Calculations on aqueous [In(C2H8N2)(OH)(H2O)3]²⁺ (octahedral, singlet, ligand bound by 2 amine N; ligand, in any protonation state: ethylenediamine) with B3LYP-D4/C-PCM with 12 explicit outer waters yield a ⟨r(In–N_amine)⟩ of 2.279 angstrom, a mean In–O(hydroxo) distance of 2.101 angstrom, an average In–O distance to the coordinated water molecules of 2.251 angstrom, a count of donated hydrogen bonds to outer-sphere water of 8 and a number of hydrogen bonds donated to the solute by outer-shell water molecules of 3.